When a neutral gallium vacancy (site 2 of 2) in γ-gallium selenide (under -1% of biaxial strain in the (0001) plane, 28-atom cell, Ga-rich) is calculated with LDA (remark: doubtful: it includes the strain energy of another functional's geometry), the defect formation enthalpy ΔH_f is 2.44 eV.
We ran LDA on the (11-20) surface of PbZnSSe (space group P3m1) (3.9 Å film) (remark: doubtful: the cells may differ in a second way, such as a distortion that only some of them made, so their differences needn't come from the stated change) and found that its mean distance to the closest neighbouring atom is 2.374 Å, its film thickness (nucleus to nucleus) is 2.396 Å and its smallest interatomic separation is 2.223 Å.
As measured, bulk MgO (Fm-3m) has a band gap of 7.7 eV (direct, optical). We ran PBE on the (001) surface of periclase (magnesium oxide) (8.5 Å film) and found that its calculated smallest direct gap is 3.504 eV.
We ran PBEsol on a neutral nitrogen vacancy (site 5 of 8) in triclinic Hf₂ZrSn₃N₈ (space group P1, no. 1) (28-atom cell, from the pure elements) and found that its defect formation enthalpy ΔH_f is 1.33 eV.
When the (100) surface of Pt3Ge2 (space group Cmcm) (5.3 Å film) is calculated with optB88-vdW, the calculated band gap is 0.00 eV.
When the chalcopyrite copper gallium sulfide(110) surface (9.4 Å film) is calculated with PBEsol, the surface energy σ is 0.54 J m-2.
When the trigonal PtNi₂CuAl₆(112̄0) surface (space group P3m1, no. 156) (8.2 Å film) is calculated with r²SCAN+rVV10, the work function φ is 4.86 eV.
When the (11-20) surface of CuPt-ordered InGaSb2 (space group R3m) (8.9 Å film) is calculated with HSE06+D3(BJ), the ionisation energy is 4.91 eV.
We ran PET-OMat-S (machine-learned potential) on the B1 lead telluride(110) surface (9.3 Å film) and found that its surface energy σ is 0.19 J m-2.
When a two-dimensional crystal of Bi₄Sb₂Te₆S₃ is calculated with vdW-DF-C09 (remark: doubtful: it includes the strain energy of another functional's geometry), the formation energy per atom is -0.18 eV per atom.
Experiment gives SrC2 (I4/mmm) a formation enthalpy of -75 kJ/mol (298 K). When tetragonal strontium carbide (space group I4/mmm, no. 139) is calculated with r²SCAN, the formation energy per atom is -0.22 eV per atom.
We ran optB88-vdW on C40 NbSi2 (space group P6422) and found that its mean density of states in a window of roughly ±0.4 eV centred on E_F is 0.329 states/eV per atom.
We ran RPBE on the rhombohedral lanthanum gallate(112̄0) surface (space group R3̄c, no. 167) (11.2 Å film) (remark: doubtful: it includes the strain energy of another functional's geometry) and found that its surface energy σ is 0.84 J m-2.
When a neutral Ge vacancy in GeSb2Te4 (space group R-3m) (28-atom cell, from the pure elements) is calculated with LDA (remark: doubtful: it includes the strain energy of another functional's geometry), the defect formation enthalpy ΔH_f is 1.01 eV.
When the monoclinic ordered In₀.₅Ga₀.₂₅Al₀.₂₅As(010) surface (space group Cm, no. 8) (8.3 Å film) is calculated with PBEsol, the calculated smallest direct gap is 1.168 eV.
When the ferroelectric lithium niobate(112̄0) surface (10.3 Å film) is calculated with HSE06@PBE, the ionisation energy is 8.13 eV.
When a neutral Ge-on-Hf antisite (site 2 of 2) in Hf2GeSiO8 (space group I-4) (24-atom cell, from the pure elements) is calculated with PBEsol (remark: doubtful), the defect formation enthalpy ΔH_f is 7.82 eV.
We ran LDA on Pd2GeSi (space group Cm) and found that its mean density of states in a window of roughly ±0.4 eV centred on E_F is 0.265 states/eV per atom.
We ran r²SCAN+rVV10 on a two-dimensional crystal of monoclinic HfTeS₂ (space group P2₁/m, no. 11) (2 layers) and found that its work function φ is 4.76 eV.
As measured, MoC (phase not stated) has a work function of 3.8 eV. We ran rSCAN on the gamma-molybdenum monocarbide(112̄0) surface (10.2 Å film) and found that its work function φ is 4.32 eV.
When bulk AlP (F-43m) is measured, the smallest direct gap is 3.62 eV. We ran vdW-DF-cx on the wurtzite aluminum phosphide(101̄0) surface (space group P6₃mc, no. 186) (13.5 Å film) and found that its calculated smallest direct gap is 1.905 eV.
We ran PW91 on the tetragonal TiRu₂Cu(110) surface (space group P4/mmm, no. 123) (8.7 Å film) and found that its mean density of states in a window of roughly ±0.2 eV centred on E_F is 1.139 states/eV per atom.
When Cs2SnGeBr6 (space group P4/mmm) is calculated with PET-OMat-S (machine-learned potential), the volume is 38.3 A^3/atom.
We ran SevenNet-l3i5 (machine-learned potential) on the rhombohedral Mg₂Pt₃O₈(0001) surface (space group R3̄m, no. 166) (4.8 Å film) and found that its surface energy σ is 0.70 J m-2.